DFT results

TaPaO5 [C2/c] / r2SCAN meta-GGA / valence-band separation Ev1 − Ev2: 0.24 eV
SnSrO3 [Cmcm] / r2SCAN meta-GGA / valence-band separation Ev1 − Ev2: 0.00 eV